First-principles data

## RhSn (P$\bar{3}$m1), Cu$_{Rh}$ center, 1-in-18 replacement
PBEsol results
substitutional energy: 0.7 eV

## Pd$_2$In$_3$ (P$\bar{3}$m1), Sb$_{In}$ center (11-fold site), 1-in-18 replacement
r2SCAN results
substitutional energy: 0.5 eV

## TaW3S3Se5 (P1), Re substituting for W (next to 1 S and 5 Se), 1 in 6
HSE06+D3(BJ) results
remark: doubtful: it includes the strain energy of another functional's geometry
substitutional energy: 0.6 eV

## In3Al3PAs5 (Pm), Si substituting for As (site 3 of 5), 1 in 10
HSE06 results
remark: doubtful: it includes the strain energy of another functional's geometry
substitutional energy: 2.0 eV

## ZrRh$_3$Zn$_2$ (P$\bar{3}$m1), substitutional vanadium impurity at the zirconium site, 1-in-6 replacement
PBEsol results
substitutional energy: 1.2 eV

## ZnIn$_2$SnAs$_4$ (I$\bar{4}$2m), Te$_{As}$ center, 1-in-16 replacement
r2SCAN results
remark: doubtful
substitutional energy: 0.5 eV

## CrIrGa2 (Fm-3m), Ge substituting for Ga, 1 in 16
r2SCAN+rVV10 results
remark: doubtful: it includes the strain energy of another functional's geometry
substitutional energy: 0.9 eV

## Ti$_5$In$_2$N$_3$ (R$\bar{3}$m), Pb$_{In}$ center, 1-in-8 replacement
PET-OMat-S (machine-learned potential) results
substitutional energy: 0.7 eV

## TaSn$_3$S$_4$Se$_4$ (P2/m), Br$_{Se}$ center (next to 3 Sn), 1-in-8 replacement
optB88-vdW results
remark: doubtful: it includes the strain energy of another functional's geometry
substitutional energy: -0.8 eV

## In3AlAs2Sb2 (Amm2), Ge substituting for In (site 2 of 2), 1 in 12
r2SCAN results
remark: doubtful
substitutional energy: 1.2 eV

## Ga$_5$As$_3$Se$_3$ (Pmm2), Te$_{As}$ center (site 1 of 2), 1-in-12 replacement
r2SCAN+D3(BJ)-ATM results
remark: doubtful
substitutional energy: 1.5 eV

## Ba$_2$Mg$_6$In (C2/m), La$_{Ba}$ center, 1-in-8 replacement
SevenNet-l3i5 (machine-learned potential) results
substitutional energy: 0.0 eV

## Al₂GaInP₄ (Pmm2), Ru_Ga center, 1 in every 4 substituted
PET-OMat-S (machine-learned potential) results
substitutional energy: 2.1 eV

## TiS (P-6m2), N substituting for S, 1 in 18
HSE06 results
remark: doubtful: it includes the strain energy of another functional's geometry
substitutional energy: 1.6 eV

## zircon-type ScVO4 (I41/amd), W substituting for Sc, 1 in 6
optB86b-vdW results
remark: doubtful: it includes the strain energy of another functional's geometry
substitutional energy: 6.4 eV

## L12 ZrRh$_3$ (Pm$\bar{3}$m), Na$_{Zr}$ center, 1-in-8 replacement
r2SCAN+D3(BJ)+SOC results
remark: doubtful
substitutional energy: 4.5 eV